Calculated properties

| Formula | Space group | Case | Functional | Mean density of states in a window of roughly ±0.4 eV centred on E_F [states/eV per atom] |
|---|---|---|---|---|
| Zr2CN | No. 129 | neutral point defect C_i, simulation box of 32 atoms | LDA | 0.242 |